compound; symmetry; functional; absorption of a small sphere in water (400 to 700 nm) [μm²/μm³]; absorption of a small sphere in water (700 to 1350 nm) [μm²/μm³]
CeCo2P2; I4/mmm; DFT-r2SCAN; 15; 3.6
LaAgAu2Al2; P-3m1; DFT-r2SCAN; 21; 5.0
Al3La3Ge2; Cmcm; DFT-r2SCAN; 15; 5.9
Hf5Sn2; Cmcm; DFT-r2SCAN; 16; 5.6
In3CuCa3Ge2; P-62m; DFT-r2SCAN; 14; 3.9
AgLi4Ge; Cmcm; DFT-r2SCAN; 23; 6.9
AuPdCo; P4/nmm; DFT-r2SCAN; 19; 3.7
AgPdHf4; P4/mmm; DFT-r2SCAN; 13; 4.8
AlAgMg; Pnma; DFT-r2SCAN; 9.3; 4.7
PtCuSe3; C2/m; DFT-r2SCAN; 13; 4.7
ZnAu6Mg2; P4_2/mnm; DFT-r2SCAN; 21; 1.7
antiperovskite TlTi3C; -; DFT-r2SCAN; 11; 4.8